Task: estimate the GLLB-SC result for BST50 (P4/mmm, no. 123) (+2.4% (100) biaxial strain).
Answer: m$_e$* 0.84 m_e

Q: What does optB88-vdW give for hafnium titanate (Pmn2$_1$, no. 31) (pressure: 20 GPa)?
A: The m$_e$* is 1.46 m_e.